Calculated properties

Q: What does PBEsol ΔSCF on r2SCAN+rVV10 geometries give for an O atom (bonded to 2 H, and to Hf of the surface; donating an H bond to O) of intact adsorbed H2O on amorphous HfO2 with a surface OH density of 6.7 nm⁻² (coverage 0.84 per nm²) (remark: its lab check passed, but had no case like this; one small patch, and a learned potential made the glass)?
A: The E_B(O 1s) (adsorbate-free surface E_vac = 0, calibrated to one experimental line) is 537.76 eV and the O 1s core-level shift with respect to the substrate line is 3.25 eV.

Task: estimate the PBE0-D3(BJ) on r2SCAN+rVV10 geometries result for the reaction B-O + HF → B-F + H-O of one molecule with one B-O bond in borophosphosilicate glass (BPSG) with 3 B and 2 P atoms per 14 Si atoms (Si28B6P4O75 cell) (at one 1.35 Å bond picked for a low product, with the attacked B bonded to 3 O, and the leaving O to 1 B and 1 Si at an angle of 134° to the bond) (remark: the glass is a bond-switching model; the attacked bond doesn't fully break).
Answer: computed E_g (Γ point, TS) 7.82 eV and computed supercell band gap at Γ in the product state 7.82 eV

Q: What does B2GP-PLYP-D3(BJ)//ωB97X-D3(BJ) give for the gas-phase dissociative ionization e⁻ + Te(NMe2) → Te + NMe2⁺ + 2 e⁻ (remark: not checked against measurements; a ground state's spin is unsure; the ion is taken intact, though it has a lower isomer)?
A: The thermochemical threshold E_th(0 K) is 10.71 eV.

Task: estimate the ωB97M-V/SMD//B3LYP-D4 with 12 explicit outer waters result for aqueous-phase [Mn(H2PO4)(H2O)5]+ (octahedral, sextet, ligand bound by 1 phosphoryl O, protonated at phosphoryl O ×2; ligand, in any protonation state: phosphate).
Answer: Σq_IAO(outer H2O) 0.41 e

Task: estimate the r2SCAN-D4//PBE0-D3(BJ) result for the gas-phase reaction [Nb(OMe)5]2 → 2 Nb(OMe)5 (remark: not checked against measurements).
Answer: ΔH_diss at 298 K 133.2 kJ mol⁻¹

Q: What does r2SCAN give for an In atom (bonded to 5 O; 3.79 Å from the defect) at interstitial H (charge -1; as a hydroxyl; nearest metals In at 2.6 Å, In at 2.6 Å, Ga at 2.7 Å, Ga at 2.8 Å and In at 2.8 Å) in reduced-density amorphous InGaZnO4 (ρ = 5.24 g cm⁻³) (remark: such values missed their lab check, which had only other elements; a learned potential made the glass; metals trap two of the electrons, and in HSE06 such forms are almost never as stable as charge +1)?
A: The quadrupole coupling constant C_Q of ¹¹⁵In is 222 MHz and the electric field gradient asymmetry parameter is 0.73.

Q: What does r2SCAN on HSE06 geometries give for the F_i-Va_Ge complex in alpha-germanium (at the measured lattice, charge -2, spin 1/2, about C1 symmetry, nucleus: Ge with 4 Ge at 2.46 to 2.54 Å, 5.61 Å from the atom with the most spin) (remark: probably depends on the cell's size; sensitive to the k-mesh)?
A: The Voronoi atomic spin population ρ is 0.061 electrons.

Q: What does r2SCAN on r2SCAN+rVV10 geometries give for a P atom (in a molecule with no bond to the surface; bonded to 3 O and C) of intact adsorbed BuPO3H2 on amorphous SiO2 with a surface OH density of 4.1 nm⁻² (coverage 0.69 per nm²) (remark: one small patch, and a learned potential made the glass; the surface is metastable, as it has a lower form)?
A: The Bader charge on P in the ground state is 3.42 e, the net Bader charge of the core-ionized phosphorus atom, core-hole charge included is 2.73 e and the Bader electron gain ΔN of the adsorbate in response to core ionization (overestimates the transferred charge) is 0.09.

Q: What does HSE06 give for a Ga dangling bond (backed by three N) with added O near the interface of SiO2 on the polar faces of GaN (0.6 Å into the GaN from interface 1, the Ga face, (0001), of GaN against SiO2) (remark: one site in one model; the passivant also bonds to other atoms)?
A: The net spin magnetic moment in charge state 0 is 1 μ_B, the shortest bond distance from the O atom, to a neighbouring Ga, charge state 0 is 1.96 Å, the IAO partial charge on O (charge state 0) is -0.52 e and the highest Hirshfeld atomic spin density, on O, q = 0 is 0.66 μ_B.

Q: What does r2SCAN give for an O atom (bonded to 3 In and 1 Ga; 3.87 Å from the defect) at an O vacancy holding two H (charge 0; as two H on metals; the missing O was bonded to 1 In and 2 Ga; nearest metals Ga at 1.9 Å, Ga at 2.0 Å, In at 2.3 Å, In at 3.2 Å and Ga at 3.2 Å) in amorphous In-Ga oxide (In:Ga = 3:1) (remark: not checked against measurements; a learned potential made the glass; with the core hole its sign may differ)?
A: The ΔE_B(O 1s, initial state) with respect to the pristine-film O average is -0.30 eV and the initial-state O 1s core-level shift (CLS) from the same atom's binding energy in the pristine structure is 0.13 eV.

Task: estimate the ωB97M-V//PBE0-D3(BJ) result for the gas-phase reaction ZnMe2(NHMe2) → ZnMe2 + HNMe2 (remark: not checked against measurements).
Answer: reaction enthalpy for bond cleavage at 298 K 37.8 kJ mol⁻¹, ΔG (298 K, 1 bar) -2 kJ mol⁻¹, ΔG (500 K, 1 bar) -31 kJ mol⁻¹ and ΔG (700 K, 1 bar) -59 kJ mol⁻¹

Q: What does transition-state theory on ωB97M-V//r2SCAN+rVV10 give for dicarbonyl(cyclopentadienyl)(ethyl)ruthenium adsorbed on amorphous Ta2O5 with 4.7 OH per nm² (1.27 nm² cell, gas at 10 Pa) (remark: not checked against measurements; one patch of a glass that a learned potential made; the slab has a lower form)?
A: The log10 θ_eq of the intact molecule at 250 °C, neglecting reactions is -3.7.

Q: What does optB88-vdW//r2SCAN+rVV10 give for bis(ethylbenzene)molybdenum adsorbed on a full inhibitor layer of butylphosphonic acid (bound by BuPO3H2 → PC4H10O3* + ½ H2; 5.4 per nm²) on clean (110) facet of W (1.48 nm² cell) (remark: not checked against measurements)?
A: The molecular adsorption energy (negative if bound) is -0.89 eV.

Q: What does rev-vdW-DF2 give for an ordered monolayer of the carboxylic acid C7H6O2 (R-COOH → RCOO* + ½ H2, R = phenyl) on clean Ru(0001) single-crystal surface (3.97 molecules per nm², 2 per cell) (remark: this kind of calculation missed its lab check; such tilts were far too large)?
A: The mean tilt angle θ of the tails relative to the surface normal is 18.5 deg.

Task: estimate the r2SCAN+rVV10 result for zincblende Ga0.75Sc0.25N with 8.33% Gd cation substitution (stress-free, one quasi-random Ga32Sc12Gd4N48 cell).
Answer: ECN(N) 3.8 and mean bond length of nitrogen atoms 2.001 Å

Task: estimate the ωB97M-V/C-PCM//B3LYP-D4 with no outer waters and a literature proton hydration energy result for the aqueous half-reaction [VOF2(OH)(H2O)2] + e⁻ ⇌ [VOF2(OH)(H2O)]⁻ + H2O (remark: the same calculation in ωB97M-V/SMD missed its lab check).
Answer: standard potential E° vs. SHE 0.92 V